First-principles data

compound, space group, method, result
WPt12Zn3, P4/mmm, r²SCAN, average W Bader charge 1.46 e; average Pt Bader charge -0.32 e; average Zn Bader charge 0.79 e
Co(SO4)F, No. 2, r2SCAN+U, average Co Bader charge 1.94 e; average S Bader charge 4.11 e; average O Bader charge -1.34 e; average F Bader charge -0.69 e
defect chalcopyrite HgIn2Te4, No. 82, r2SCAN+rVV10, average Hg Bader charge 0.14 e; average In Bader charge 0.80 e; average Te Bader charge -0.44 e
TaW2, No. 63, r²SCAN, average Ta Bader charge 0.75 e; average W Bader charge -0.37 e